Calculated properties

PBEsol on HSE06 geometries predicts that the Ca-Li pair (Ca<sub>Ga</sub>–Li<sub>Ga</sub>) in wurtzite GaN in P6<sub>3</sub>mc (charge -2, spin 1/2, about Cs symmetry, nucleus: Ga with 4 N at 1.94 to 1.96 Å, 3.35 Å from the atom with the most spin) (remark: the isotropic part lacks core polarization) has an isotropic hyperfine parameter a(⁶⁹Ga) of -8.18 MHz and a dipolar hyperfine coupling T(⁶⁹Ga) (A∥ = A<sub>iso</sub> + 2T) of 0.47 MHz.

HSE06 predicts that an Ir substitutional on Ga in monoclinic Ga<sub>2</sub>O<sub>3</sub> (charge +2, spin 1, on the Ga site with 6 O at a mean 2.00 Å, about Cs symmetry, nucleus: Ga with 4 O at 1.81 to 1.94 Å, 3.39 Å from the atom with the most spin) (remark: the isotropic part lacks core polarization) has an isotropic hyperfine parameter a(⁶⁹Ga) of 5.74 MHz and a dipolar hyperfine coupling T(⁶⁹Ga) (A∥ = A<sub>iso</sub> + 2T) of 1.93 MHz.